{"formula": "chromium silicide (CrSi)", "sg": "#198", "xc": "DFT (PBEsol)", "net magnetization [μB per atom]": 0.00}
{"formula": "SrPo", "sg": "#225", "xc": "hybrid DFT (HSE06)", "calculated direct band gap [eV]": 2.34, "calculated E_gap with SO coupling [eV]": 1.42}
{"formula": "platinum aluminum germanide (PtAlGe)", "sg": "#216", "xc": "the bands' velocities (r2SCAN, with PBEsol's spin-orbit correction)", "ω_p (r2SCAN + SOC correction, if any) [eV]": 6.32}
{"formula": "barium cadmium germanide (BaCd4Ge2)", "sg": "#65", "xc": "anisotropic Eliashberg theory in PBEsol", "superconducting critical temperature T_c (anisotropic Migdal–Eliashberg) [K]": 0.2}
{"formula": "Sr3SbBO3", "sg": "#194", "xc": "DFT (r2SCAN)", "modulus of elasticity in shear [GPa]": 39, "Young modulus [GPa]": 95}
{"formula": "ZrBi", "sg": "Cmcm", "xc": "Eliashberg theory (on r2SCAN's linear response, with PBEsol's spin-orbit correction)", "λ × mean-squared phonon energy from r2SCAN (SOC correction included, if any) [meV²]": 96, "r2SCAN logarithmically averaged phonon energy ħω_log, with the spin-orbit coupling correction if any [meV]": 11.9}
{"formula": "barium bismuth oxide (Ba2Bi2O5)", "sg": "#14", "xc": "DFT (r2SCAN)", "largest principal value of the r2SCAN BTE lattice thermal conductivity tensor at 300 K [W/(m K)]": 1.59}
{"formula": "Mg2CdTe3", "sg": "Cc", "xc": "derived from AMSET without the carriers' screening of phonons (r2SCAN's bands fitted to HSE06's, with spin-orbit coupling), and from the phonons' Boltzmann equation (r2SCAN+rVV10)", "n-type zT_max at 600 K with κ_lat extrapolated from 300 K": 0.106}
{"formula": "CuCd4Se5", "sg": "I-4", "xc": "DFT (r2SCAN)", "modulus of elasticity in shear [GPa]": 13, "Young modulus [GPa]": 35}
{"formula": "Ca3Pd2Ga2 intermetallic", "sg": "#57", "xc": "r2SCAN, with independent particles", "k (film, λ = 193 nm)": 1.33, "n (film, λ = 193 nm)": 1.07}
{"formula": "HgTe", "sg": "F-43m", "case": "temperature: 300", "xc": "Boltzmann equation in r2SCAN", "average relative linewidth ⟨Γ/ω⟩ at 300 K from the r2SCAN phonon Boltzmann equation [%]": 8.20}
{"formula": "palladium boride (Pd3B)", "sg": "#12", "xc": "DFT (r2SCAN)", "second-highest principal plasma energy divided by the highest": 0.91, "solar absorptivity of a planar surface [%]": 37, "daylight transmittance at a film thickness of 10 nm [%]": 35, "−ε′/ε″ (633 nm)": 0.482, "power reflection coefficient at 633 nm [%]": 60, "reflectivity difference ΔR between polarisations at λ = 633 nm [points]": 10}
{"formula": "lead tin telluride (PbSnTe2)", "sg": "#166", "xc": "an optimally tuned hybrid (PBE-based)", "tuned short-range Hartree–Fock exchange fraction [%]": 23.0, "second central moment of the Wannier function used in the tuning procedure [Å²]": 5.75}
{"formula": "X2-Sc2SiO5", "xc": "hybrid DFT (HSE06)", "calculated direct band gap [eV]": 6.45}
{"formula": "Er2(SO4)3", "sg": "#60", "xc": "hybrid DFT (HSE06)", "remark": "4f moments left out", "net magnetization [μB per atom]": 0.00}
{"formula": "radium manganese phosphide (RaMn2P2)", "sg": "#139", "xc": "DFT (r2SCAN)", "calculated energy band gap [eV]": 0.63}
{"formula": "chalcopyrite CdSnP2", "sg": "I-42d", "xc": "DFT (r2SCAN)", "ΔE_f [eV/atom]": -0.18, "lab value": "formation enthalpy = -89.8 kJ/mol, or -0.233 eV/atom"}
{"formula": "barium magnesium oxide (Ba2MgO3)", "sg": "#15", "case": "(010) face", "xc": "DFT (r2SCAN)", "valence band maximum below the vacuum level [eV]": 2.93}
{"formula": "cesium cadmium tin telluride (Cs2CdSnTe4)", "sg": "#121", "xc": "DFT (r2SCAN)", "modulus of elasticity in shear [GPa]": 9, "Young modulus [GPa]": 23}
{"formula": "lanthanum zirconium oxide (La3ZrO)", "sg": "#221", "xc": "DFT (PBEsol)", "net magnetization [μB per atom]": 0.00}
{"formula": "InSiAs", "sg": "Imm2", "xc": "r2SCAN+rVV10", "largest principal value of the r2SCAN BTE lattice thermal conductivity tensor at 300 K [W/(m K)]": 22.25}
{"formula": "NiCo3O6", "sg": "P2/m", "xc": "DFT (r2SCAN)", "ΔE_f [eV/atom]": -1.14}
{"formula": "ordered GeSe0.5S0.5", "sg": "#11", "xc": "strained cells' stresses (r2SCAN+rVV10)", "P-wave modulus (AMSET input) [GPa]": 59}
{"formula": "copper germanide (Cu5Ge)", "sg": "#155", "xc": "r2SCAN, for the best-conducting or the mean polarisation", "lowest plasmon energy for the electric field along the most conductive direction or averaged over directions [eV]": 14.04}
{"formula": "barium strontium bismuth oxide (BaSr3Bi2O)", "sg": "#107", "xc": "AMSET without the carriers' screening of phonons (r2SCAN's bands fitted to HSE06's, with spin-orbit coupling)", "Fröhlich scattering fraction for holes in the impurity-free crystal at 600 K [%]": 96, "p-type power factor anisotropy at 600 K (AMSET, best-axis peak over worst-axis value at the same doping)": 27.1, "peak thermoelectric power factor (PF) for holes along the most favorable axis calculated with AMSET at 600 K [μW/(cm K²)]": 7.4, "hole conductivity σ_p from AMSET (10¹⁹ holes/cm³, 600 K) [S/cm]": 62, "μ_p from AMSET at 600 K and 10¹⁹ holes/cm³ [cm²/Vs]": 39}
{"formula": "calcium cadmium selenide (CaCd3Se4)", "sg": "#121", "xc": "Boltzmann equation in r2SCAN+rVV10", "r2SCAN BTE coherent share of κ_lat at 300 K [%]": 6.17, "lattice thermal conductivity anisotropy κ_max/κ_min at 300 K (dispersion-corrected r2SCAN)": 1.05, "vdW-corrected r2SCAN phonon thermal conductivity κ_ph in the direction of poorest heat conduction at 300 K [W/(m K)]": 1.88, "mode-averaged phonon linewidth normalized by frequency at 300 K in r2SCAN with van der Waals corrections [%]": 2.9, "r2SCAN BTE lattice thermal conductivity at 300 K, averaged over x, y and z [W/(m K)]": 1.94}
{"formula": "monoclinic Cu2SiS3", "xc": "a model fitted to full electron-phonon transport (PBEsol, on bands fitted to HSE06's)", "optimized power factor S²σ for electron doping (directional mean, model calibrated on full matrix elements) [μW/(cm K²)]": 11}
{"formula": "ordered Mg0.5Cd0.25Zn0.25S", "sg": "#121", "xc": "DFT (r2SCAN)", "volume per atom [Å^3/atom]": 22.5}
{"formula": "olivine-type Mn2SiS4", "xc": "DFT (r2SCAN)", "modulus of elasticity in shear [GPa]": 31, "Young modulus [GPa]": 80}
{"formula": "monoclinic double perovskite Sr2DyTaO6", "case": "gap: HSE06, wavelength: 470, thickness: 500", "xc": "r2SCAN with independent particles and HSE06's gap", "difference in optical absorption threshold between polarizations [eV]": 0.07, "α(470 nm) [per μm]": 0.00, "maximum theoretical power conversion efficiency (PCE) of a solar absorber layer 500 nm thick [%]": 0.0, "ion-clamped dielectric constant within the independent-particle approximation (IPA)": 3.83, "Abbe number (ν_d)": 39.3}
{"formula": "hafnium rhodium oxide (Hf3RhO)", "sg": "#63", "xc": "DFT (r2SCAN)", "proportion of the positive part of the thermal expansion coefficient α at 300 K cancelled by phonons with Grüneisen parameter γ < 0, from the r2SCAN functional [%]": 0.00, "mean linear thermal expansion coefficient at 300 K within the full quasi-harmonic approximation (r2SCAN) [ppm/K]": 9.8, "maximum coefficient of linear thermal expansion in any direction at 300 K (r2SCAN) [ppm/K]": 16.2, "lowest linear thermal expansion coefficient in any direction at 300 K (r2SCAN) [ppm/K]": 1.1, "r2SCAN linear CTE along the least expanding axis at 300 K [ppm/K]": 1.1}
{"formula": "In2Se5", "sg": "C2/m", "xc": "r2SCAN with independent particles and HSE06's gap, where absorption reaches 1 per μm", "remark": "by direct transitions alone, 0.40 eV above the indirect gap", "photon energy at which the absorption coefficient reaches 1 μm⁻¹ [eV]": 1.83}